We ran PBEsol+U+V (U and V by linear response) on Cs4Li3Fe2Cr3O16 (P3) (element: Fe) and found that its highest PBEsol+U+V on-site magnetic moment is 3.54 μ_B.
We ran r²SCAN on Ag1 Cd1 Nb1 O6 Ti1(11-20) surface (#146) and found that its specific surface energy is 1.05 J/m^2.
When Hg2 Po1 Se1(010) surface (#65) is calculated with r²SCAN+rVV10, the specific surface energy is 0.21 J/m^2.
We ran r²SCAN on In1 Mg2 Sb1 Se2 (#44) and found that its enthalpy of formation is -0.93 eV atom⁻¹.